Calculated properties

PdSrP [P63/mmc, #194], S incorporated on the P sublattice (SP), 1-in-8 replacement / DFT-r2SCAN (remark: doubtful) / DOS within ~0.4 eV of EF: 0.439 states/eV per atom
MoVC [Pca21, #29], P incorporated on the C sublattice (P_C), 1-in-8 replacement / DFT-r2SCAN / DOS within ~0.4 eV of EF: 0.587 states/eV per atom
Ir3Nb [Pm-3m, #221], Co incorporated on the Ir sublattice (CoIr), Co doping level: 8.33% / r2SCAN+SOC / DOS within ~0.4 eV of EF: 0.421 states/eV per atom
Bi5Sb7 [Cm, #8] / DFT-r2SCAN / calculated HOMO-LUMO gap: 0.000 eV
Zn8N4HF3 [C222, #21] / DFT (LDA) (remark: doubtful: it includes the strain energy of another functional's geometry) / formation energy: -0.70 eV atom⁻¹
CaCu2AlS4 [I-42m], Cd substituting for Al, 1 in 4 / DFT-PBEsol / substitution energy: 2.30 eV
TiPt2Cu [P4/mmm], (110) surface, 11.4 Å film / DFT-r2SCAN / mean nearest-neighbour distance: 2.614 Å / slab thickness between the outermost nuclei: 9.295 Å / smallest interatomic separation: 2.553 Å
Y6SiTe3S2 (100) [C2/m, #12], film thickness 10.0 Å / rev-vdW-DF2 / DOS within ~0.2 eV of EF: 0.698 states/eV per atom
In5N2AsSb2 (010) [Cm, #8], film thickness 6.0 Å / N12 / valence band maximum below the vacuum level: 4.52 eV
WSiGe [Amm2] / DFT-r2SCAN / formation energy: 0.21 eV atom⁻¹
BiCa4AsO [Cmcm, #63] / SCAN (remark: doubtful: it includes the strain energy of another functional's geometry) / formation energy: -1.78 eV atom⁻¹
RhMoTi3 (001) [Cmcm, #63], film thickness 6.6 Å / DFT-r2SCAN / vacuum work function: 4.48 eV
Bi2Te3, neutral Bi vacancy (6-fold site) in a sheet, 30-atom cell / DFT-HSE06 (remark: doubtful) / vacuum work function: 4.15 eV
Ni6SnMn [Fm-3m, #225] / DFT-PBEsol / net magnetization: 0.59 μB per atom
FeRu2V5 (100) [I4/mmm, #139], film thickness 8.3 Å / DFT-HSE06 (remark: doubtful: it includes the strain energy of another functional's geometry) / surface energy: 3.18 J/m^2
Ru3Co2Rh3 [Pmm2] / MACE-MPA-0 (machine-learned potential) / formation energy: 0.08 eV atom⁻¹
NiZrGe (11-20) [P63mc, #186], film thickness 8.1 Å / r2SCAN+rVV10 / calculated Eg: 0.00 eV
HgZnCuBSe4 [C2, #5] / BEEF-vdW (remark: doubtful: it includes the strain energy of another functional's geometry) / mixing enthalpy with respect to I-4 CuHg2BSe4 and I-4 CuZn2BSe4: -10.36 meV per atom
Ni3In4 [C2/m], (110) surface, 11.6 Å film / HISS / vacuum work function: 4.13 eV
Hf4Se, thin (100)-oriented layer, around 8 angstroms thick, outermost hafnium swapped out for zirconium / DFT-PBEsol / mean nearest-neighbour distance: 2.917 Å / thickness excluding van der Waals radii: 6.107 Å / nearest-neighbor distance between a substituted site and the rest of the film: 2.947 Å
Sr3SSe2 [P-3m1, #164] / HISS / average electron effective mass: 0.39 mₑ
ZrVCN (11-20) [R-3m, #166], film thickness 6.2 Å / MACE-MPA-0 (machine-learned potential) / surface energy: 2.10 J/m^2
Al5Ru7Nb2 [P2/m, #10], neutral antisite Nb on the Al sublattice (NbAl) (next to 6 Al and 8 Ru), 28 atoms per supercell / DFT-PBEsol (remark: doubtful: the average over energy may be far from the value at the Fermi level itself, and can even change the other way) / DOS within ~0.4 eV of EF: 0.433 states/eV per atom
Au3Ag2In [P-6m2] / PBEsol+D3(BJ) / DOS within ~0.4 eV of EF: 0.310 states/eV per atom